Calculated properties

Q: What does r2SCAN (on a learned potential's structures, which DFT didn't relax again where its forces were small, with any size correction from that potential's own relaxations) give for Al1 Cr1 O5 Sr2 in Ima2 (ion: Cu, by: interstitial, directions: 1)?
A: The interstitial Cu migration barrier along the lowest-energy path is 0.96 eV.

Task: estimate the DFT-PBEsol result for Ca1 Cu4 P2 in P4<sub>2</sub>/mnm.
Answer: formation enthalpy -0.50 eV per atom